{"formula": "1T-SnSe2", "xc": "HSE06+D3", "total magnetic moment per atom [μ_B/atom]": 0.00}
{"formula": "PdCu4Al2", "sg": "R-3m", "case": "species: O2", "xc": "r²SCAN", "energy release (−ΔE) on reactive uptake of O2 [eV per molecule]": 9.96, "O2 mass uptake (step 1) [%]": 1.4}
{"formula": "CsSnSb", "sg": "P212121", "xc": "r²SCAN+rVV10", "volume per atom [Å³ per atom]": 44.8}
{"formula": "Y4C7", "sg": "P21/c", "xc": "r²SCAN", "hyperbolic window width ΔE [eV]": 0.00, "C* value in CIELAB colour space": 3, "CIE L*": 68, "CIE a*": -1, "b* color value (+ yellow, − blue)": 3, "flat-surface solar absorptance [%]": 64}
{"formula": "Li2ZnGa3", "sg": "R-3m", "xc": "r²SCAN", "volume per atom [Å³ per atom]": 16.8}
{"formula": "GeH4", "sg": "I-43m", "xc": "r²SCAN+rVV10", "volume per atom [Å³ per atom]": 14.2}
{"formula": "Tl3NbTe4", "sg": "I-43m", "xc": "HSE", "computed E_g (direct) [eV]": 1.82}
{"formula": "BaSn4Te3S2", "sg": "R-3m", "xc": "r²SCAN", "volume per atom [Å³ per atom]": 31.0}